Calculated properties

Q: What does r²SCAN+rVV10 give for bis(N,N'-diisopropylacetamidinato)nickel adsorbed on bare NiSi(010), in the setting Pnma, whose b is the shortest axis (intact molecule, surface coverage 0.44 nm^-2) (remark: partly dissociated, with a bond stretched by over 18%; the thin slab distorts; the surface is metastable, as it has a lower form)?
A: The minimum Ni_ads–Ni_surf bond length is 2.79 Å, the closest bonding distance of adsorbate Ni to surface Si is 2.44 Å, the closest bonding distance of adsorbate N to surface Si is 1.85 Å, the largest Ni-N bond length change, adsorbed minus free molecule is 0.672 Å, the largest C-N bond length change, adsorbed minus free molecule is 0.116 Å and the largest C-C bond length change, adsorbed minus free molecule is -0.015 Å.

Task: estimate the r2SCAN result for the hcp Ru(0001) / 4 atomic planes of bcc Ta(110) / CsCl-type NiAl(110) junction (bottom-up layer order, 15:12:8 surface meshes in the common cell, largest strain 2.5%, in-plane misorientation of close-packed rows 4° between layers 1 and 2 and 4° between layers 2 and 3) (remark: an idealized interface).
Answer: net Bader charge per unit area of the lower Ru -5.2 e/nm², electrons lost per unit area by the Ta (Bader analysis, negative if gained) 7.4 e/nm² and areal net Bader charge of the upper NiAl -2.2 e/nm²

Q: What does r²SCAN+rVV10 give for one Pd atom on free-standing monolayer 1T-PtSe2 with one Pt vacancy (where it lands from above, in a periodic sheet of 47 atoms)?
A: The HOMO energy referenced to vacuum at the atom-bearing face is -5.21 eV and the LUMO energy referenced to vacuum at the atom-bearing face is -4.54 eV.

Task: estimate the r²SCAN+rVV10 on r²SCAN geometries result for an extra Sr atom in organosilicate glass (SiCOH) with two methyl groups to three Si (charge 0, mean over cells' lowest sites) (remark: not checked against measurements; the glass is a bond-switching model).
Answer: solution energy relative to bulk Sr -0.26 eV and solution energy relative to a free Sr atom -2.23 eV

Task: estimate the RPBE on r²SCAN geometries result for Li substituting for Ti at the I2 intrinsic stacking fault on (0001) in titanium (P6₃/mmc) (remark: not checked against measurements).
Answer: segregation energy at the site closest to the fault plane (negative = bound) -0.111 eV

Task: estimate the BEEF-vdW on rescaled rev-vdW-DF2 geometries result for Sn in place of one Ni atom 3.8 Å below the Ni-terminated δ-Ni2Si(100) surface (axes b < a < c, Sn relaxes off the site) (remark: the same calculation in rev-vdW-DF2 missed its lab check on pure metals; the clean slab may be magnetic; a host atom moved far off its site).
Answer: substitution energy (Sn taken from solid α-Sn, Ni returned to ferromagnetic solid Ni) 2.62 eV

Task: estimate the r2SCAN result for P solute at the Σ19 (116)/[11̄0] symmetrical tilt grain boundary of bcc Mo (solute coverage of one atom per 0.61 nm²) (remark: only its sign was checked against measurements).
Answer: free-surface minus interface segregation energy per solute atom (Rice-Wang, negative = embrittling), with the most stable site on either fracture surface -0.86 eV and areal change in separation energy caused by the solute, for the most favorable site on either fracture surface -0.23 J/m2

Task: estimate the HSE06 ΔSCF result for an Al atom (bonded to 3 O at 1.72 to 1.74 Å and 1 N at 2.00 Å; bonded to the added N; 3.8 Å into the amorphous Al2O3 from the interface) at an O vacancy with added N (charge +3; spin moment 2 μB; 2.2 Å into the amorphous Al2O3 from the interface) in a stack of amorphous Al2O3 on amorphous InGaZnO4 (remark: atoms' shifts narrowly missed their lab check; one small model of the interface; the mean of any spin-split line; includes a wider rearrangement of the stack; atoms move off their sites; the frozen core made Al's shifts 12% off in test molecules).
Answer: Al 2p core-level shift (CLS) referenced to the same atom in the defect-free cell 1.36 eV

Q: What does ωB97M-V/SMD//B3LYP-D4 give for acid attack by aqueous H₃O⁺ on the silicon nitride model cluster Si(NH₂)₃-NHSi(NH₂)₃ with hydrolysis of its Si–N bond (with 3 extra explicit water molecules and 1 M etchant, via an associative route) (remark: this method missed its lab check; probably overstates the barrier, as another protonated group would leave first; another path, with a much lower barrier, may be taken instead; ωB97M-V's Si-N barriers are far below those from measured etch rates)?
A: The Gibbs energy of activation at 25 °C taken as the largest increase from the reactants or any preceding minimum is 59.9 kJ mol⁻¹ and the log10(k_Eyring/s⁻¹) per bond at 25 °C with 1 mol/L etchant is 2.3.

Q: What does LAK on r²SCAN geometries give for an In atom (bonded to 6 O at 2.12 to 2.28 Å) in amorphous 3:1:2 indium-gallium-zinc oxide (quenched structure 5, no defects) (remark: such values missed their lab check, which had only other elements; a learned potential made the glass)?
A: The indium-115 quadrupolar coupling C_Q is -104 MHz.

Q: What does ωB97X-D3(BJ) give for the gas-phase protolysis SiHCl3 + HI → SiCl3I + H2?
A: The length of the new silicon–iodine bond in the first reaction product is 2.39 Å, the Mayer bond index for the Si-I bond formed in the first product is 1.24, the Hirshfeld charge q(Si) in the first product is 0.29 e, the distance between the two newly bonded H atoms in the second product is 0.76 Å and the second-product Mayer bond order for the new H-H bond is 1.00.

Task: estimate the LC-ωPBE-D3(BJ)/SMD//B3LYP-D4 result for the aqueous SiH₂(OH)-Ge(SiH₃)₃ + HF reaction (Si–Ge cleavage, SiGe cluster model) (with 3 extra explicit water molecules and 1 M etchant, via an associative route) (remark: this method missed its lab check; ωB97M-V's barriers for Ge and SiGe are far above those from measured etch rates).
Answer: Gibbs energy of activation at 25 °C taken as the largest increase from the reactants or any preceding minimum 65.5 kJ mol⁻¹ and log10(k_Eyring/s⁻¹) per bond at 25 °C with 1 mol/L etchant 1.3

Q: What does r²SCAN+rVV10 give for trimethylamine adsorbed on amorphous Al₂O₃ surface bearing 7.2 OH groups per nm² (in-plane cell area 1.11 nm²) (remark: one patch of a glass that a learned potential made; the slab has a lower form)?
A: The d(N_ads–Al_surf), shortest is 2.10 Å and the net QTAIM (Bader) charge of the adsorbed species is 0.02 e.

Q: What does PBEsol + Boltzmann transport with a constant mean free path give for SrNiSn₃ (I4mm) (r2SCAN-relaxed structure) (remark: the same calculation in r2SCAN missed its lab check; a component's sign depends on the scattering that is assumed)?
A: The normal Hall coefficient at 295 K (low field along a, negative for n-type conduction) is 0.765 ×10⁻¹⁰ m³/C, the low-field ordinary RH (295 K, H ∥ c) is 0.503 ×10⁻¹⁰ m³/C and the ordinary Hall coefficient R0 in the weak-field limit at 295 K, averaged over directions (negative for electron-like carriers) is 0.677 ×10⁻¹⁰ m³/C.

Task: estimate the PBE0-D3(BJ)//ωB97X-D3(BJ) result for electron-impact cracking of SiH(OSiH₃) gas to SiH⁺ + SiH₃O + 2e⁻ (remark: not checked against measurements).
Answer: Eth (thermochemical, 0 K) 13.15 eV

Q: What does PBEsol on rescaled r²SCAN geometries give for a free-standing [110] nanowire (d = 0.57 nm) of ruthenium monoaluminide (Pm3̄m) (8 atoms per unit cell, composition Al₄Ru₄, T = 300 K, transport along the wire axis) (remark: not checked against measurements; functionals differ widely on its moments; its moments gain little, and may vanish with more k-points; very sensitive to the Fermi level; another spin state competes)?
A: The ballistic conductance is 2.11 G₀, the ballistic conductance per unit cross-sectional area is 0.654 ×10¹⁵ S/m², the conductance per unit cross section relative to bulk in the ballistic limit is 0.477, the electrical conductivity normalized to the bulk value for the same constant relaxation time is 0.163 and the relative contribution of the majority spin channel to the total ballistic conductance is 47 %.

Task: estimate the LDA result for polar Pca2₁ HfO₂ containing Ba on 6.25% of cation sites together with compensating O-site vacancies on 3.12% of O sites ((001) layer strained biaxially by 0%, random alloy modelled by a single Hf₃₀Ba₂O₆₂ SQS, no domain walls, long axis as 1 and polarization direction as 3, fluorite taken as the nonpolar reference) (remark: not checked against measurements).
Answer: stress-form piezoelectric constant (e33) -1.61 C/m², stress-form piezoelectric constant (e31) -1.26 C/m², stress-form piezoelectric constant (e32) -1.72 C/m², stress-form piezoelectric constant (e15) -0.20 C/m² and stress-form piezoelectric constant (e24) 0.50 C/m²

Task: estimate the HSE06 result for As on Si's site next to a vacancy of C in 4H-SiC (P63mc) (4H polytype, charge +2, spin 1/2, on the hexagonal site of C and the hexagonal site of Si, about C3v symmetry, nucleus: C with 3 Si at 1.89 to 1.90 Å and 1 As at 1.95 Å, 1.95 Å from the atom with the most spin, mean of 3 alike).
Answer: isotropic ¹³C hyperfine coupling constant 14.4 MHz, ¹³C anisotropic hyperfine parameter b (A∥ = a + 2b) 5.06 MHz, local spin population from Voronoi analysis 0.048 electrons, s-orbital spin population in the atom's PAW sphere 0.003 electrons and spin-up minus spin-down p occupation in the atom's PAW sphere 0.024 electrons

Q: What does HSE06 on r²SCAN geometries give for an In atom (bonded to 6 O; 2.74 Å from the defect) at interstitial H (charge +1; as a hydroxyl; nearest metals Ga at 2.5 Å, Ga at 2.7 Å, In at 2.7 Å, In at 2.7 Å and Ga at 2.8 Å) in amorphous ternary oxide containing indium and gallium in a mole ratio of 1 to 1 (remark: such values missed their lab check, which had only other elements; a learned potential made the glass)?
A: The indium-115 quadrupolar coupling C_Q is -146 MHz.

Task: estimate the ωB97M-V/SMD//B3LYP-D4 with no outer waters result for the aqueous conversion of [Mn(C2H3N3)(H2O)5]²⁺ (octahedral, sextet, ligand bound by 1 ring N, protonated at ring N) to [Mn(C2H3N3)(H2O)6]²⁺ (pentagonal bipyramidal, sextet, ligand bound by 1 ring N, protonated at ring N) (balanced by liquid water; ligand, in any protonation state: 1,2,4-triazole) (remark: not checked against measurements).
Answer: standard Gibbs energy change at 25 °C 22.6 kJ mol⁻¹

Q: What does PW6B95-D3(BJ)//ωB97X-D3(BJ) give for the reactant complex of the gas-phase insertion AlF3 + SiF2 → Al(SiF3)F2 (singlet) (remark: not checked against measurements)?
A: The enthalpy at 298 K with respect to the infinitely separated reactants is -44.7 kJ mol⁻¹.

Q: What does ωB97M-V//ωB97X-D3(BJ) give for the dissociation of gas-phase PHBr₂⁺ into PBr₂⁺ and H (remark: not checked against measurements)?
A: The reaction energy for dissociation at 0 K is 2.03 eV.

Task: estimate the rev-vdW-DF2 result for C₆H₆/Rh(111) (remark: this method missed its lab check on binding energies; some starts fell apart, so it may be short-lived).
Answer: ΔG of adsorption at 200 °C and a pressure of 10 Pa, harmonic adsorbate model -1.11 eV, ΔG of adsorption at 300 °C and a pressure of 10 Pa, harmonic adsorbate model -0.84 eV and ΔG of adsorption at 400 °C and a pressure of 10 Pa, harmonic adsorbate model -0.57 eV

Q: What does PBEsol ΔSCF on r²SCAN+rVV10 geometries give for a Cl atom (bonded to Ta, and to Al of the surface; one of 4 alike) of intact adsorbed TaCl5 on bare NiAl(110) (coverage 1.08 per nm²) (remark: not checked against measurements)?
A: The Cl 2p3/2 XPS chemical shift from Cl in the 2.32 Å Cl–Ta bond of gas-phase TaCl₅ (work function of the adsorbate-free surface added) is -1.80 eV.

Task: estimate the PBEsol result for rutile TiO2 with 2 La for Ti and 1 O vacancy in 8 formula units (lowest arrangement found, (101) film clamped to the lattice of SnO2, space group P1, the ideal rutile cell's axes) (remark: not checked against measurements; the rutile cell is probably only metastable; the rutile cell is partly reconstructed; for one orientation of the dopants; undoped rutile TiO2 comes out much too soft; includes local shifts around the defects).
Answer: average Ti polar off-centering along a 0.016 Å, mean polar displacement Δ_Ti along b 0.005 Å, average polar displacement of Ti along c 0.058 Å and point-charge polarization with formal ionic charges 10.6 μC/cm²

Task: estimate the ωB97X-D3(BJ) result for gaseous YCl2(SMe)⁻ (doublet, anion of: dichloro(methanethiolato)yttrium).
Answer: ZPE correction 1.101 eV, smallest harmonic wavenumber 50 cm⁻¹ and maximum harmonic vibrational wavenumber 3148 cm⁻¹

Q: What does r2SCAN give for P_i in amorphous Ta₃₆Si₁₄N₅₀ (seeded in the largest open-volume sites and relaxed, site-averaged) (remark: a learned potential made the glass)?
A: The Bader charge of P at rest is -0.65 e, the P Bader volume at the local minimum is 19.1 Å^3, the m_P at the local minimum is 0.0 Bohr magnetons and the dNN of P at its relaxed site is 1.99 Å.

Task: estimate the RPBE on r²SCAN geometries result for Cu_i in amorphous Ti₄₂Si₈N₅₀ (seeded in the largest open-volume sites and relaxed, site-averaged) (remark: not checked against measurements; a learned potential made the glass).
Answer: solution energy relative to bulk Cu 0.83 eV

Task: estimate the r2SCAN result for the Σ65 (810)[001] symmetric tilt grain boundary in fcc Cu (remark: this method missed its lab check; a lower structure may exist; may depend on the cell's size).
Answer: grain boundary energy 0.783 J/m2 and excess volume per unit area 0.14 Å

Q: What does r²SCAN on HSE06 geometries give for Cᵢ in aluminium nitride (charge +1, spin 1/2, about Cs symmetry, nucleus: N with 1 C at 1.24 Å and 2 Al at 1.91 Å, with the most spin) (remark: in a test radical the isotropic part was over 25% off the all-electron value)?
A: The a_iso(¹⁴N) is 23.2 MHz and the ¹⁴N anisotropic hyperfine constant b (A∥ = a + 2b) is 24.9 MHz.

Q: What does r²SCAN-D4//ωB97X-D3(BJ) give for the formation of Hf(SiClF₂)Cl₃ from HfCl₄ and SiF₂ via gas-phase insertion (remark: the same calculation in ωB97M-V missed its lab check on activation energies; DFT didn't confirm the whole path)?
A: The enthalpy of the singlet transition state for step 1 of 2 relative to the separated reactants at 298 K is -37.6 kJ mol⁻¹.

Q: What does HSE06 on r²SCAN geometries give for a Ga atom (bonded to 4 O; 2.71 Å from the defect) at interstitial H (charge -1; as a hydroxyl; nearest metals Zn at 2.4 Å, In at 2.7 Å, Ga at 2.7 Å, Zn at 2.7 Å and In at 2.8 Å) in amorphous 1:3:2 indium-gallium-zinc oxide (remark: such values missed their lab check; a learned potential made the glass; metals trap two of the electrons, and in HSE06 such forms are almost never as stable as charge +1; includes a lasting rearrangement of the glass)?
A: The gallium-71 quadrupolar coupling C_Q is 11.4 MHz.